Crystal, Theory, Minimum adsorbate–surface C–Mo distance [angstrom], Minimum adsorbate–surface O–Mo distance [angstrom], Longest C–C bond in the adsorbed species [angstrom], Intra-adsorbate C–O bond length [angstrom], Maximum C–H bond distance in the adsorbate [angstrom]
CH2CHC(C)O/Mo(321) adsorption system, rev-vdW-DF2, 2.15, 1.99, 1.47, 1.37, 1.11